1. Rb2SbB3O8 (space group P2_1/c): r²SCAN B 2p orbital occupancy per atom 1.1, occupied B 2p band center relative to the valence band maximum -4.68 eV, O 2p orbital occupancy per atom 5.0, occupied O 2p band center relative to the valence band maximum -2.59 eV